1. (0001) surface of β-Si3N4 bearing 6.0 NH2 and 6.0 NH per square nanometer, band of the N-C stretch of CH2 bonded to C and N (mixed with the N-C stretch of CH3 bonded to N; the higher in wavenumber of 2 such; 3 modes per cell) at the reacting site after the step N-H* + Hf(NEtMe)4 → N-Hf(NEtMe)3* + HNEtMe, cell area 1.5 nm²: GGA-PBEsol (remark: such values missed their lab check in r2SCAN+rVV10; the product may have lower forms) harmonic vibrational frequency (intensity-weighted average) 1148 cm-1
2. Ru(0001) with 0.25 ML of O in hcp hollows, (2×2), band of the antisymmetric deformation of CH3 bonded to Ru (2 modes per cell) at the reacting site after the step Pt(MeCp)Me3 → Pt(MeCp)Me2* + Me*, cell area 1.0 nm²: rev-vdW-DF2 (remark: such values missed their lab check in r2SCAN+rVV10; the product may have lower forms) harmonic vibrational frequency (intensity-weighted average) 1378 cm-1
3. α-cristobalite SiO2(101) with 4.9 single silanols per nm², band of the O-H stretch of OH bonded to Hf and Si (one mode per cell) at the reacting site before the step O-Hf(OMe)3* + H2S → O-Hf(OMe)2(SH)* + MeOH (earlier: Hf(OMe)4 monomer binds at O-H and loses OMe as MeOH), 1.6 nm² cell: r²SCAN+rVV10 (remark: such values missed their lab check in r2SCAN+rVV10) harmonic vibrational frequency 3684 cm-1, band position with Morse anharmonic correction 3491 cm-1, harmonic frequency ω of the deuterated analog (D for H) 2681 cm-1
4. hydroxylated m-HfO2(-111) surface (OH coverage: 2.3 nm⁻² terminal, 2.3 nm⁻² bridging), band of the O-H stretch of OH bonded to Hf (one mode per cell) at the reacting site before the step O-H* + O-Hf(OH)3* → (O)2Hf(OH)2* + H2O (earlier: HfCl4 binds at O-H and loses Cl as HCl, then H2O replaces the grafted group's Cl with OH, releasing HCl (three times)), cell area 1.3 nm²: GGA-PBEsol (remark: such values missed their lab check in r2SCAN+rVV10) harmonic vibrational frequency 3844 cm-1
5. Si(110) slab with H atoms on the remaining surface sites, band of the Ge-C stretch of CH3 bonded to Ge (one mode per cell) at the reacting site before the step CH3* + H* → CH4(g) (at two bonded surface atoms (Ge-CH3 and Ge-H)), cell area 1.3 nm²: r²SCAN+rVV10 harmonic vibrational frequency 555 cm-1, harmonic frequency ω of the deuterated analog (D for H) 512 cm-1
6. bare Rh(111), band of the rock of CH3 bonded to C (mixed with the twist of CH2 bonded to C and two Rh; scissor of CH2 bonded to C and two Rh; the highest in wavenumber of 3 such; one mode per cell) at the reacting site before the step Et* + H* → C2H6 (earlier: C2H6 dissociates at a bond to H), 1.0 nm² cell: rev-vdW-DF2 (remark: such values missed their lab check in r2SCAN+rVV10) harmonic vibrational frequency 1113 cm-1